First-principles data

GAM run on Ag1 Cu5 Zn4 [P4/mmm] (remark: doubtful: it includes the strain energy of another functional's geometry) finished: formation enthalpy = -0.03 eV/atom